First-principles data

Task: estimate the LAK on r2SCAN geometries result for an O atom (neighbours Zn at 1.95 Å (which has 4 O), In at 2.09 Å (5 O), In at 2.16 Å (6 O), In at 2.23 Å (5 O); 2.56 Å from the defect) at an O vacancy holding one H (charge +1; as H on metal; the missing O was bonded to 3 In and 1 Zn; nearest metals Zn at 1.8 Å, In at 2.2 Å, In at 2.3 Å, In at 2.8 Å and In at 2.9 Å) in amorphous In-Zn mixed oxide with a molar In-to-Zn ratio of 1:1 (remark: such values missed their lab check; a learned potential made the glass).
Answer: ¹⁷O quadrupole coupling C_Q (eQV_zz/h) -1.62 MHz and electric field gradient asymmetry parameter 0.86

Q: What does r2SCAN ΔSCF give for an In atom (neighbours O at 2.07, 2.10, 2.11, 2.22, 2.25 and 2.57 Å; nearest metal In at 3.05 Å) in amorphous In2O3 (defect-free, quenched sample 6) (remark: not checked against measurements; a learned potential made the glass)?
A: The In 3d core-level binding energy shift relative to the In average in the defect-free film is -0.04 eV.

Task: estimate the HSE06-D3(BJ)//r2SCAN+rVV10 with a CCSD(T) cluster correction result for the reaction O-H* + O-Al(OMe)2* → (O)2Al(OMe)* + MeOH (later ligand exchange; following O-H* + Al(OMe)3 → O-Al(OMe)2* + MeOH; the grafted Al is bonded to one O and one OH of the surface) on OH-terminated amorphous SiO2 (4.1 OH nm⁻²) (periodic cell with a 1.45 nm² cross section) (remark: not checked against measurements; one patch of a glass that a learned potential made).
Answer: energy of reaction including desorption of the gaseous product 1.55 eV, reaction energy with the products still adsorbed -0.15 eV and desorption energy of the gaseous byproduct 1.70 eV

Q: What does r2SCAN+rVV10 give for the reaction Si-O + H2 → Si-H + H-O of one molecule with one Si-O bond in Si4O5N2 in non-crystalline form (attack at the Si of one SiO2N2 unit, 1.63 Å bond taken as typical, leaving O shared by 2 Si with a bridging angle of 152°) (remark: a learned potential made the glass; the highest of 2 saddles)?
A: The zero-point energy correction to the transition-state energy relative to the free gas and the empty glass is 0.16 eV.